Simulation summary

Calculations on the reaction N-H* + butanal → N-(butanal·H)* on beta-Si3N4 (0001) with 6.0 OH and 6.0 NH groups per nm² (1.50 nm² of surface per supercell) with r2SCAN+rVV10 (remark: not checked against measurements; the slab has a lower form) yield an annealed-surface reaction energy, separated reactants to adsorbed products of 0.79 eV.

With RPBE//rev-vdW-DF2, we obtain for the reaction Ni(iPr-amd)2* + H* → Ni(iPr-amd)* + HiPr-amd* on Al/Ni-terminated NiAl(110) (HiPr-amd: N,N'-diisopropylacetamidine, iPr-amd: N,N'-diisopropylacetamidinate) (remark: this method puts whole depositions too far uphill) a surface reaction energy ΔE, each adsorbate in its own cell of -2.15 eV.

Calculations on the surface step W(CH3)Cl5* + H* → WCl5* + CH4* on the (110) face of tungsten with optB88-vdW//rev-vdW-DF2 (remark: this method puts whole depositions too far uphill) yield a surface reaction energy ΔE, each adsorbate in its own cell of -2.41 eV.

Calculations on the reaction Sc(cyclo[CCHCHCHCH])* → Sc* + cyclo[CCHCHCHCH]* on Al/Sc-terminated Al3Sc(111) precovered with 10.3 N per nm² (slab area 1.16 × 10⁻¹⁴ cm² per cell) with r2SCAN+rVV10//rev-vdW-DF2 (remark: this method puts whole depositions too far uphill; the surface itself rearranges; the layer rearranges into a higher form than its reference, and a lower one may exist; may include a further rebuilding of the surface) yield a surface reaction energy ΔE, each adsorbate in its own cell of -0.20 eV.